Simulation summary

When Ni₃Cr₃C₂N₂ [Cm] is calculated with BEEF-vdW, the density of states within about 0.4 eV of the Fermi level is 0.737 states/eV per atom, the spin polarisation near the Fermi level is 11.75 % and the largest spin moment on one atom is 1.258 μB.
We ran r²SCAN on the (010) surface of Ti3MoPt [Cmcm] (7.9 Å film) and found that its surface energy is 2.20 J/m2.